Calculated properties

In the lab, SiC (F-43m) shows an electronic permittivity of 6.52 (3C, index squared extrapolated to zero photon energy, refractive index extrapolation) and a refractive index of 2.66 (beta, at 568 nm). In the lab, SiC (phase not stated) shows a size of the birefringence of 0.043 (single crystal, at 589 nm). With PBE+D3(BJ), we obtain for 3C-SiC (F-43m) a mean clamped-ion dielectric constant of 6.959, a mean long-wavelength refractive index of 2.638 and a linear birefringence (e-ray index minus o-ray index) of 0.000.

When SrTiO3 (perovskite, Pm-3m) at ambient pressure is measured, the electronic permittivity is 5.2. With PBEsol, we obtain for tausonite (SrTiO3) (pressure: 4 GPa) a mean clamped-ion dielectric constant of 6.344.

Calculations on rhombohedral CsGeCl3 (R3m) (+1.5% uniaxial strain along [1-100]) with PBE (remark: doubtful) yield a mean clamped-ion dielectric constant of 3.648 and a mean long-wavelength refractive index of 1.910.

Measurements on AgCl (Fm-3m) find an electronic permittivity of 4 (square of refractive index). With PBE, we obtain for zinc-blende AgCl (remark: doubtful) a mean clamped-ion dielectric constant of 3.766.